Calculated properties

At the PBE level, MgS2O7 [P-1] shows an E_f of -1.64 eV atom⁻¹. At the r2SCAN level, Lu2Sc7Cl11 [Amm2] shows a mean atomic volume of 27.3 Å^3/atom.